Computed values

Compound & Space group & System & Functional & Remark & Result \\
\hline
Ag at the symmetric [1$\bar{2}$10] tilt grain boundary with (10$\bar{1}$2) boundary plane in hcp Ru & - & A = 0.69 nm² per solute & RPBE & only its sign in r2SCAN was checked against measurements & Δ(2γ_int) per solute atom in the Rice-Wang model, solute at its most stable site on either fracture surface (negative = embrittling) -1.90 eV \\
alpha-quartz SiO$_{2}$ & P3$_{2}$21 & Al-on-Si substitution paired with a N-on-O substitution, charge +1, spin 1/2, about C1 symmetry, nucleus: N with 1 O at 1.34 Å, 1 Si at 1.82 Å and 1 Al at 1.92 Å, part of the defect and with the most spin & HSE06 & - & principal component of A(¹⁴N) with the smallest absolute value 0.80 MHz; principal component of A(¹⁴N) with the second-largest magnitude -0.81 MHz; ¹⁴N HFC tensor principal value of greatest magnitude 106 MHz; core spin-polarisation contribution to the ¹⁴N Fermi contact term -35.0 MHz \\
β-Ga2O3 (C2/m) with Se on 2.78% of the O sites (1.6×10²¹ cm⁻³) & - & periodic array of neutral dopants, site beside 3 Ga (1 of them tetrahedral), at the undoped r2SCAN lattice, no spin-orbit coupling & LAK on r²SCAN geometries & not checked against measurements & calculated mean energy of the lowest impurity band in the gap (above the valence band edge) 0.32 eV; calculated bottom of the lowest impurity band in the gap (above the valence band edge) 0.09 eV; calculated top of the lowest impurity band in the gap (above the valence band edge) 0.60 eV; filling of the lowest impurity band in the gap 100 %; share on Se of the lowest impurity band in the gap 25 %; share on Se's neighbors of the lowest impurity band in the gap 9 % \\
Rh & Fm$\bar{3}$m & compressed along the [100] axis, cell otherwise free to relax & r2SCAN & - & energy increase ΔE over the unstrained state at 0.8% compressive strain 0.9 meV/atom; energy increase ΔE over the unstrained state at 2% compressive strain 5.7 meV/atom; energy increase ΔE over the unstrained state at 4% compressive strain 23.2 meV/atom; energy increase ΔE over the unstrained state at 6% compressive strain 52.2 meV/atom; energy increase ΔE over the unstrained state at 8% compressive strain 92.4 meV/atom; energy increase ΔE over the unstrained state at 10% compressive strain 142.7 meV/atom \\
YAl3N4 & Cm & interstitial Si, an ordered alloy & HSE06 & this charge state isn't settled & nearest-neighbour Si–N distance, charge state -1 1.76 Å; nearest-neighbour Si–N distance, charge state -2 1.72 Å \\
tetragonal TiBaO$_{3}$ & P4mm & Cr-on-Ti substitution & r2SCAN & the perfect host is probably unstable at 0 K & on-site magnetic moment of Cr in the -1 charge state, integrated over the PAW sphere 2.56 μ_B \\
WSi$_{2}$ & I4/mmm & stacking fault with (110) as the fault plane, displacement 1/4[1$\bar{1}$1], 3% out-of-plane compression, constant-stress work term included & LDA on r²SCAN geometries & the same calculation in r2SCAN missed its lab check & fault energy per unit area 362 mJ/m² \\
amorphous SiO$_{2}$ containing one OH for every six silicon atoms (simulated as Si$_{36}$O$_{75}$H$_{6}$) & - & reaction Si-O + H2 → Si-H + H-O of one molecule with one Si-O bond, attack on Si bonded to 4 O, cleaving one typical 1.61 Å bond to O that bridges 2 Si at 134° & r²SCAN+rVV10 & the glass is a bond-switching model & ZPVE contribution to the reactant-complex energy (w.r.t. the infinitely separated molecule and glass) 0.05 eV; ZPE correction to the TS energy (relative to the gas-phase molecule and the empty glass) 0.15 eV; zero-point energy correction to the reaction energy (relative to the free gas and the empty glass) 0.25 eV \\
P2O5-SiO2 glass with an atomic ratio Si:P of 8:1 (model composition Si$_{32}$P$_{4}$O$_{74}$) & - & reaction P=O + HF → P(F)-OH of one molecule with one P=O bond, at one 1.45 Å double bond between the attacked P (bonded to 4 O) and O (bonded to 1 P), selected for its low transition state & r²SCAN+rVV10 & barely checked against measurements; the glass is a bond-switching model; other bonds change too; probably about 0.2 eV too low, to judge by coupled cluster on molecules; the highest of 2 saddles & energy of the activated complex relative to the free gas and the bare glass -0.05 eV; activation energy E$_{a}$ from the lowest-energy pre-reaction state at the bond 0.63 eV \\
amorphous In-Ga oxide (In:Ga = 3:1) & - & O atom (neighbours In at 2.08 Å (which has 4 O), In at 2.09 Å (5 O), In at 2.63 Å (6 O); 3.28 Å from the defect) at an O vacancy (charge 0; the missing O was bonded to 3 In and 1 Ga; nearest metals In at 1.9 Å, In at 2.2 Å, In at 2.5 Å, Ga at 3.1 Å and Ga at 3.5 Å) & r²SCAN ΔSCF & not checked against measurements; a learned potential made the glass; it may ionize in a larger cell; includes a lasting rearrangement of the glass & O 1s binding energy relative to the average for oxygen in the defect-free film -1.50 eV \\
reaction of aqueous H$_{2}$F$_{3}$⁻ with Si(OSiH$_{3}$)$_{3}$-H (a cluster model of the native oxide on silicon) that breaks the Si-H bond & - & 1 M etchant, 3 more waters treated explicitly, associative channel, distinct from the lowest-lying path found & PBE0-D3(BJ)/SMD//B3LYP-D4 & this method missed its lab check & Gibbs free energy barrier at 25 °C (largest rise from the reactants or any preceding minimum) 79.4 kJ mol⁻¹ \\
the aqueous oxidation of the Ge-Ge bond of Ge(OH)3-GeH3 (a cluster model of germanium) by HO2⁻ & - & 3 further explicit waters, etchant at 1 mol/L, multistep oxidation & ωB97M-V/SMD//B3LYP-D4 & this method missed its lab check; probably too high, as this functional overestimates saddles with a long O-O bond & electronic energy of the second transition state relative to the separated reactants (Ge-O forms, Ge-Ge breaks, O-O breaks and 2 H transfers) 9.8 kJ/mol \\
otherwise hydrogen-covered (000$\bar{1}$) face of 4H-SiC with bilayer steps & - & reaction PH3(g) → PH2* + H* (dissociative adsorption; PH2 goes to the Si atom and H to the C atom) at an atom of a step's edge and the lower terrace's nearest (bare Si and bare C), 2.62 nm² surface cell & r²SCAN+rVV10 & - & interatomic distance of the newly created P-Si bond in the reaction product 2.31 Å; interatomic distance of the newly created H-C bond in the reaction product 1.10 Å \\
wurtzite AlN with Sc on 16.7% of the cation sites, with the dopants filling whole columns along c & - & stress-free, Al40Sc8N48 cell & HSE06 & this method missed its lab check & calculated band gap (counting any defect levels) 4.91 eV \\
the gas-phase dissociative electron attachment e⁻ + Ga(allyl)2 → Ga(allyl) + allyl⁻ & - & - & ωB97M-V//ωB97X-D3(BJ) & not checked against measurements & thermochemical reaction threshold ΔE(0 K) 0.07 eV \\
gaseous tris(acetylacetonato)aluminium (Al(acac)3) & - & C atom (bonded to H and 2 C; one of 3 alike), isolated molecule & PBEsol ΔSCF on r²SCAN+rVV10 geometries & its lab check passed, but lacked some of these elements & vacuum-referenced C 1s core-level binding energy calibrated against one experimental peak 289.43 eV; E$_{B}$(C 1s) − E$_{B}$(C 1s of C bonded to 4 H in gas-phase CH$_{4}$) -1.41 eV \\
single gas-phase pair of neutral B and Ge atoms & - & lowest-energy state found, ratio of the interatomic potential to the unscreened nuclear repulsion & scalar-relativistic r²SCAN & not checked against measurements & interatomic screening function at 1.4 Å separation 0.00133; interatomic screening function at 1.5 Å separation 1.92e-06; interatomic screening function at 1.6 Å separation -0.00109 \\
loss of one Cl atom from adsorbed SiBr$_{2}$Cl to the surface, forming SiBr$_{2}$* and Cl*, on Si-terminated TiSi$_{2}$ (C54) (111) & - & - & RPBE//rev-vdW-DF2 & - & forward barrier E$_{a}$,fwd, referenced to the adsorbed reactant 0.14 eV \\
Si$_{0.5}$Ge$_{0.5}$(100) with Si–OH and Ge–H on every dimer, alternating between the two sides of the row & - & etch step (*Ge)(*GeH)(*Si)Si(OH) + H2O(g) + H2O(g) → (*Ge)(*GeH)Si(OH)2 + *SiH + H2O(g) (H2O breaking the Si-Si back bond, with a second H2O as the proton's relay), central Si, starting bonds to O/Si/Ge/Ge = 1.66/2.36/2.40/2.47 Å, dissociation of the 2.36 Å bond, 1.22 nm² per cell & HSE06-D3(BJ)//r²SCAN+rVV10 with a ωB97M-V cluster correction & not checked against measurements; one random arrangement of the alloy & pre-reaction coadsorption energy of the two molecules (negative values indicate binding) -1.25 eV; ΔE$_{rxn}$ with reactants and products at infinite separation -0.63 eV; adsorbed product complex energy with respect to the isolated reactants -1.13 eV; desorption energy E$_{des}$ of the volatile product 0.50 eV \\
Sr-doped polar orthorhombic Hf$_{0.5}$Zr$_{0.5}$O$_{2}$ (Pca2₁) with Sr on 3.12% of cation sites and charge-compensating vacancies on 1.56% of O sites & - & (111) film with ε$_{xx}$ = ε$_{yy}$ = +3% in the film plane, one quasirandom Zr$_{16}$Hf$_{15}$SrO$_{63}$ supercell, monodomain, index 1 for the long axis, index 3 for the polarization direction relative to fluorite & r²SCAN+rVV10 & not checked against measurements; functionals disagree widely & substrate-clamped piezoelectric constant d$_{33}$,f in the out-of-plane direction 3.18 pm/V \\
a-InGaZnO$_{4}$ at a low density of 5.53 g/cm³ & - & O atom (bonded to 1 In, 1 Ga and 1 Zn; to 1 In, 1 Ga and 2 Zn without the defect; 3.49 Å from the defect) at interstitial H (charge +1; as a hydroxyl; nearest metals Zn at 2.3 Å, Ga at 2.5 Å, In at 2.6 Å, Zn at 2.8 Å and In at 2.9 Å) & LAK on r²SCAN geometries & such values missed their lab check; a learned potential made the glass & oxygen-17 quadrupolar coupling C_Q 4.05 MHz \\
the gas-phase dissociative ionization e⁻ + AlHFCl → AlFCl⁺ + H + 2 e⁻ & - & - & B2GP-PLYP-D3(BJ)//ωB97X-D3(BJ) & not checked against measurements & thermochemical reaction threshold ΔE(0 K) 11.71 eV \\
amorphous In-Ga-Zn-O (In:Ga:Zn = 10:1:1) & - & O atom (bonded to 4 In; 3.52 Å from the defect) at interstitial H (charge +1; as a hydroxyl; nearest metals In at 2.5 Å, In at 2.6 Å, In at 2.8 Å, In at 2.9 Å and In at 2.9 Å) & r2SCAN & such values missed their lab check; a learned potential made the glass; the structure isn't a minimum in HSE06; includes a lasting rearrangement of the glass & oxygen-17 quadrupolar coupling C_Q 3.00 MHz; η$_{Q}$ 0.84 \\
the gas-phase reaction SnMe3(NHMe) → SnHMe3 + HN=CH2 & - & - & ωB97M(2)//PBE0-D3(BJ) & not checked against measurements & enthalpy of reaction at 298 K 104.7 kJ mol⁻¹ \\